Q: What does HSE06+D3(BJ)//r2SCAN+rVV10 give for a single Mo adatom on α-cristobalite SiO2(101) with 4.9 single silanols per nm² (adsorption only, no surface reaction) (remark: the same calculation in r2SCAN+rVV10 missed its lab check; rests on an intact structure that is metastable against reacting with the surface; the program warned about an electronic state)?
A: The binding energy against the free atom (positive if bound) is 0.47 eV.

Task: estimate the DFT-PBEsol result for a single Ag adatom on uncoated MgO(100) (adsorption only, no surface reaction) (remark: the same calculation in r2SCAN+rVV10 missed its lab check).
Answer: binding energy against the free atom (positive if bound) 0.63 eV

Q: What does r2SCAN+rVV10 give for a single Mo_ad on clean NiSi(010) (standard Pnma setting, b shorter than a and c) (reacted surface configurations included) (remark: this method missed its lab check; it reacts with the surface, and a lower structure may well be missing; the thin slab distorts; the surface is metastable, as it has a lower form)?
A: The binding energy against the free atom (positive if bound) is 5.26 eV.

Task: estimate the HSE06+D3(BJ)//r2SCAN+rVV10 result for a single Ti_ad on clean Al2O3(0001) (α phase) (adsorption only, no surface reaction) (remark: the same calculation in r2SCAN+rVV10 missed its lab check).
Answer: binding energy against the free atom (positive if bound) 3.37 eV

Task: estimate the HSE06+D3(BJ)//r2SCAN+rVV10 result for a single Ta adatom on bare Ge(100), with buckled dimers (p(2×2)) (including any reaction with the surface) (remark: the same calculation in r2SCAN+rVV10 missed its lab check; may include a change of the surface itself; it reacts with the surface, and a lower structure may well be missing).
Answer: binding energy against the free atom (positive if bound) 6.49 eV

Task: estimate the DFT-PBEsol result for one W atom adsorbed on bare β-Mo2N-type tetragonal W2N(001) (adsorption only, no surface reaction) (remark: the same calculation in r2SCAN+rVV10 missed its lab check; rests on an intact structure that is metastable against reacting with the surface; the surface is metastable, as it has a lower form).
Answer: binding energy against the free atom (positive if bound) 6.66 eV

Task: estimate the r2SCAN+rVV10 result for a single Rh adatom on bare TiN(111), ending in Ti (unreacted with the surface) (remark: this method missed its lab check; the program warned about an electronic state; the slab's magnetism may be an artefact).
Answer: binding energy against the free atom (positive if bound) 6.17 eV

Task: estimate the DFT-PBEsol result for a lone Ag ad-atom on Ir(111) (adsorption only, no surface reaction) (remark: the same calculation in r2SCAN+rVV10 missed its lab check).
Answer: binding energy against the free atom (positive if bound) 2.86 eV

Task: estimate the RPBE result for a lone Ir ad-atom on Al(111) (reacted surface configurations included) (remark: the same calculation in r2SCAN+rVV10 missed its lab check; it reacts with the surface, and a lower structure may well be missing).
Answer: binding energy against the free atom (positive if bound) 6.23 eV

Q: What does r2SCAN+rVV10 give for a lone Al ad-atom on W(110) (adsorption only, no surface reaction) (remark: this method missed its lab check)?
A: The binding energy against the free atom (positive if bound) is 4.28 eV.

Task: estimate the HSE06+D3(BJ)//r2SCAN+rVV10 result for an isolated Ir atom on 2×1-reconstructed Si(100) with each dimer atom capped by one Cl (reacted surface configurations included) (remark: the same calculation in r2SCAN+rVV10 missed its lab check; an atom lies within the surface; it reacts with the surface, and a lower structure may well be missing).
Answer: binding energy against the free atom (positive if bound) 5.66 eV

Task: estimate the r2SCAN+rVV10 result for a single Sn adatom on a MoS2 monolayer (adsorption only, no surface reaction) (remark: this method missed its lab check).
Answer: binding energy against the free atom (positive if bound) 1.19 eV

Task: estimate the r2SCAN+rVV10 result for a single In adatom on uncoated AlN(10-10) (adsorption only, no surface reaction) (remark: this method missed its lab check).
Answer: binding energy against the free atom (positive if bound) 2.19 eV

Q: What does DFT-PBEsol give for an isolated aluminum atom adsorbed on the graphene basal plane (adsorption only, no surface reaction) (remark: the same calculation in r2SCAN+rVV10 missed its lab check)?
A: The binding energy against the free atom (positive if bound) is 1.26 eV.

Task: estimate the r2SCAN+rVV10 result for an isolated iridium adatom on Ru(0001) at full hydrogen coverage of the fcc hollows (reacted surface configurations included) (remark: this method missed its lab check; it reacts with the surface, and a lower structure may well be missing).
Answer: binding energy against the free atom (positive if bound) 5.55 eV

Q: What does RPBE give for a single Ti adatom on bare TiC(100) (unreacted with the surface) (remark: the same calculation in r2SCAN+rVV10 missed its lab check)?
A: The binding energy against the free atom (positive if bound) is 3.57 eV.